Calculated properties

| Crystal | Space group | System | Method | Result |
|---|---|---|---|---|
| IrPt2Al4 | C2/m | - | SOGGA | density of electronic states g(E) within roughly 0.2 eV on either side of the Fermi level 0.332 states/eV per atom |
| FePt5Zn4 | P4/mmm | - | HSE06 hybrid DFT | density of electronic states g(E) within roughly 0.2 eV on either side of the Fermi level 0.228 states/eV per atom; spin polarisation near the Fermi level -16.44 %; largest single-site spin moment (m_max) 3.580 Bohr magnetons |
| CuSb | P21/m | 8 GPa | optB88-vdW | density of electronic states g(E) within roughly 0.2 eV on either side of the Fermi level 0.381 states/eV per atom; average vF 10.11 10⁵ m/s |
| MoOs3 | Pmmn | +1.5% biaxial strain in (100), no Poisson relaxation | DFT (PBEsol) | density of electronic states g(E) within roughly 0.2 eV on either side of the Fermi level 0.782 states/eV per atom; strain energy 17.41 meV atom⁻¹; ⟨σ∥⟩ (tension positive) 12.51 GPa |